DFT results

compound	functional	remark	result
crystalline Al3V electrode on amorphous HfO2, with 4.5 interfacial O atoms per nm²	r2SCAN meta-GGA	a learned potential made the glass	vacuum work function of the electrode cleaved from the insulator 4.327 eV; unrelaxed work of separation 2.378 J m⁻²
MgTa electrode on amorphous HfSiO4	r2SCAN meta-GGA	a learned potential made the glass	vacuum work function of the electrode cleaved from the insulator 3.269 eV; unrelaxed work of separation 1.556 J m⁻²
largely disordered Y3Mo on amorphous ZrO2 with 4.5 O/nm² between them	r2SCAN meta-GGA	a learned potential made the glass	vacuum work function of the electrode cleaved from the insulator 3.109 eV
NbTi electrode on amorphous HfSiO4	r2SCAN meta-GGA	a learned potential made the glass	vacuum work function of the electrode cleaved from the insulator 3.529 eV; unrelaxed work of separation 3.165 J m⁻²
largely disordered Al3Ni electrode on amorphous Al2O3	r2SCAN meta-GGA	a learned potential made the glass	vacuum work function of the electrode cleaved from the insulator 4.200 eV; unrelaxed work of separation 2.369 J m⁻²
TaSi electrode on amorphous HfO2	r2SCAN meta-GGA	a learned potential made the glass	vacuum work function of the electrode cleaved from the insulator 4.227 eV; unrelaxed work of separation 1.826 J m⁻²
largely disordered Ti3Ca electrode on amorphous HfO2	r2SCAN meta-GGA	a learned potential made the glass	vacuum work function of the electrode cleaved from the insulator 3.174 eV; unrelaxed work of separation 4.473 J m⁻²
crystalline Hf3AlC4 electrode on amorphous HfSiO4, with 2 interfacial O atoms per nm²	r2SCAN meta-GGA	a learned potential made the glass	vacuum work function of the electrode cleaved from the insulator 4.478 eV; unrelaxed work of separation 2.334 J m⁻²